Computed values

[GGA-PBEsol] monoclinic Co₂Pd₅Ni₅ (C2/m, monoclinic), neutral Pd-on-Ni antisite (Pd_{Ni}) (next to 4 Ni and 8 Pd), supercell size: 36 atoms: mean radial shift ⟨Δr⟩ of the defect's first neighbours (negative if inward) = 0.033 Å, maximum atomic displacement in the host lattice = 0.074 Å
[TASK] orthorhombic BeCd₂SeTe₂ (Imm2, orthorhombic), (010) slab, 6.4 Å thick film: EA = 3.1 eV
[HSE] rhombohedral Y₃Mn₃S₈ (R3̄m, rhombohedral) (remark: not the ground state): maximum spin magnetic moment on a single atom = 4.378 Bohr magnetons
[PET-OMAD-S (machine-learned potential)] P2-NaCoO₂: cell volume per atom = 9 A^3/atom
[r2SCAN+SOC] Y8AuGe5 (I-4), Ga substituting for Ge (site 1 of 2), 1 in 10 (remark: doubtful: it includes the strain energy of another functional's geometry): energy of substitution = 1.1 eV
[HSE] triclinic SrCaGe₄O₁₀ (P1, triclinic): strong optical absorption onset E_onset at 10 μm⁻¹ = 5.580 eV, reflectance (589 nm) = 9.530 %, index of refraction n for 589 nm light = 1.893, imaginary part of the refractive index at 589 nm = 0.000, index of refraction n for 193 nm light = 2.213, imaginary part of the refractive index at 193 nm = 0.301
[HSE] orthorhombic Ca₂NiCuSn₄ (Amm2, orthorhombic), (010) slab, 6.5 Å thick film: E_vac − EF = 3.8 eV
[r²SCAN] tetragonal SrCuAsF (P4/nmm, tetragonal), (101) slab, 11.0 Å thick film: DOS within ~0.2 eV of EF = 0.394 states/eV per atom
[r2SCAN+rVV10] NbOBrI2 (C2/m), neutral Br vacancy, 30-atom cell: mean radial shift ⟨Δr⟩ of the defect's first neighbours (negative if inward) = 0.488 Å, maximum atomic displacement in the host lattice = 0.505 Å
[r2SCAN+SOC] Pt2Pd3Cu (P4/mmm), (110) surface, 7.8 Å film: DOS within ~0.2 eV of EF = 1.197 states/eV per atom
[PET-MAD-S 1.6 (machine-learned potential)] tetragonal Pd₂Al (I4/mmm, tetragonal): enthalpy of formation = -0.8 eV atom⁻¹
[GGA-PBEsol] Fe2Co4CGe2 (I4/mmm), (101) surface, 12.4 Å film (remark: doubtful): mean nearest-neighbor separation = 1.982 Å, distance between the top and bottom atomic planes of the slab = 10.65 Å, minimum nearest-neighbour distance = 1.829 Å